First-principles data

r²SCAN predicts that Sr2TiGeO6 (Fm-3m) has a convex hull distance ΔE_hull of 9 meV/atom, an atomization energy per atom of 5.90 eV atom⁻¹ and a mass density of 5.69 g/cm3.